Computed values

Within harmonic transition-state theory on rev-vdW-DF2, the reaction RhO(EtCp)* → RhO* + (EtCp)* on Rh(211) (remark: this method missed its lab check on barriers; the saddle has no imaginary mode on a rigid slab; the barrier may be far too high, as the path may not begin at the reactant's lowest pose) is found to have a log₁₀(k_−1/s⁻¹), reverse step, per site with θ = 1 for each reacting adsorbate, T = 300 °C of 9.8.
the surface reaction MoF₆* + SiI₃* ⟶ MoF₅* + SiFI₃* on the Si-terminated tetragonal MoSi₂(112) slab was studied in harmonic transition-state theory on RPBE//rev-vdW-DF2 (remark: an adsorbate has partly split; only an estimate, as no saddle converged; further bonds break past the saddle), where its log₁₀(k_−1/s⁻¹), reverse step, per site with θ = 1 for each reacting adsorbate, T = 300 °C equals -3.0.
Within harmonic transition-state theory on RPBE//rev-vdW-DF2, SiH₃I(ads) → SiH₂I(ads) + H(ads) on Si-terminated PtSi(011) (axes b < a < c) is found to have a log₁₀(k_−1/s⁻¹), reverse step, per site with θ = 1 for each reacting adsorbate, T = 300 °C of -1.6 and a log10 of the fraction of gas-phase collisions with the surface that lead to reaction at 300 °C of -7.8.
Within harmonic transition-state theory on r²SCAN+rVV10//rev-vdW-DF2, iodine loss from adsorbed SiIN(CH₃)₂ (SiIN(CH₃)₂* → SiN(CH₃)₂* + I*) on the Si/Ti-terminated C54-TiSi₂(131) slab with bulk axes a < b < c (remark: the same calculation in rev-vdW-DF2 missed its lab check on barriers; the barrier may be far too high, as the path may not begin at the reactant's lowest pose; the path may not begin at the reactant's pose; the saddle is mainly another motion than the bond's breaking) is found to have a log₁₀(k_−1/s⁻¹), reverse step, per site with θ = 1 for each reacting adsorbate, T = 300 °C of -2.9.
Within harmonic transition-state theory on r²SCAN+rVV10//rev-vdW-DF2, cleavage of chlorine from surface-bound SiClI₂, with SiI₂ and Cl both staying adsorbed, on NbSi₂(101̄2) terminated by silicon (remark: the same calculation in rev-vdW-DF2 missed its lab check on barriers; the surface itself rearranges) is found to have a log₁₀(k_−1/s⁻¹), reverse step, per site with θ = 1 for each reacting adsorbate, T = 300 °C of 3.5.
the reaction AlHCl2* → AlCl2* + H* on Cu(111) was studied in harmonic transition-state theory on optB88-vdW//rev-vdW-DF2 (remark: the same calculation in rev-vdW-DF2 missed its lab check on barriers), where its log₁₀(k_−1/s⁻¹), reverse step, per site with θ = 1 for each reacting adsorbate, T = 300 °C equals 11.7 and its log10 of the fraction of gas-phase collisions with the surface that lead to reaction at 300 °C equals 0.0.
hydrogen loss from adsorbed SiHI₂ (SiHI₂* → SiI₂* + H*) on the Ni/Si-terminated NiSi(010) slab with bulk axes b < a < c was studied in harmonic transition-state theory on RPBE//rev-vdW-DF2 (remark: the barrier may be far too high, as the path may not begin at the reactant's lowest pose), where its log₁₀(k_−1/s⁻¹), reverse step, per site with θ = 1 for each reacting adsorbate, T = 300 °C equals 4.0.
Within harmonic transition-state theory on RPBE//rev-vdW-DF2, the C–O cleavage step CO(ad) → C(ad) + O(ad) on Ru(101̄5) initially covered with 14.8 × 10¹⁴ O atoms per cm² (surface cell area 1.35 nm²) (remark: the surface itself rearranges; the layer rearranges into a higher form than its reference, and a lower one may exist; the barrier may be too high, as the path starts above the reactants' lowest state; the search may have missed a lower arrangement of the layer) is found to have a log₁₀(k_−1/s⁻¹), reverse step, per site with θ = 1 for each reacting adsorbate, T = 300 °C of 8.8.